Compound	Space group	Case	lab value	Theory	Remark	Result
NaLiGa2Se4	C2221	-	-	DFT-PBEsol	-	density 3.955 g/cm³; mean distance to the nearest neighbour 2.462 Å; lattice constant a 9.190 Å; lattice constant b 9.650 Å; lattice constant c 9.189 Å; mean distance from the Ga site to its 4 nearest neighbours 2.410 Å
tetragonal CrN	I4/mmm, #139	-	-	BLYP	doubtful	density of states within about 0.4 eV of the Fermi level 0.425 states/eV per atom
trigonal ScYO3	P3m1, #156	-	ScYO3 (amorphous): static permittivity = 17 (film)	DFT-PBE	-	static permittivity 24.5
trigonal ordered In0.5Sc0.5N	P3m1, #156	-	-	GW (G0W0@PBE)	-	calculated smallest direct gap 1.954 eV
tetragonal CrFe2Co2Ni7	P-4m2, #115	-	-	vdW-DF-cx	-	calculated band gap 0.00 eV
SiGe	P3m1	+1.6% biaxial strain in the (0001) plane	Si0.5Ge0.5 (alloy, amorphous): optical gap = 1.45 eV (film, hydrogenated a-Si,Ge:H, about 50 at.% Ge, glow discharge, Tauc plot)	GW (G0W0@PBE)	-	calculated band gap 0.66 eV
orthorhombic AuIn2Sn2	Aea2, #41	+4.5% isotropic strain within the (001) plane	-	DFT-PBEsol	-	volume 24.5 Å³ per atom
rhombohedral GaAlO3	R3, #146	-	-	DFT-PBEsol	doubtful	hole mass (harmonic mean over directions) 1.724 m_e
BaSnP2O8	C2/m	+1.6% uniaxial strain along [001]	-	r²SCAN+D3(BJ)-ATM	doubtful	hole mass (harmonic mean over directions) 2.310 m_e
tetragonal MnFe2Pt3	P4/mmm, #123	-	-	PET-OMat-S (machine-learned potential)	-	elastic constant C44 95.17 GPa
tetragonal Ga2NP	P-4m2, #115	uniaxial strain ∥ [100]: -2.4%	-	DFT-PBE	-	lattice constant c 5.078 Å; density 4.849 g/cm³; mean distance to the nearest neighbour 2.114 Å; shortest distance from P to its first shell of neighbours 2.298 Å; longest distance from P to its first shell of neighbours 2.307 Å; mean transverse strain 0.578 %
tetragonal Ba4Hf3ZrO10S2	P4mm, #99	+1% isotropic strain within the (001) plane	-	DFT-PBE	-	strain normal to the (001) plane -0.610 %